## stannite-type Cu₂HgGeS₄
HSE06 results
computed energy band gap: 1.13 eV
experimental value: Cu2HgGeS4 (high-temperature orthorhombic, Pmn21): band gap = 1.6 eV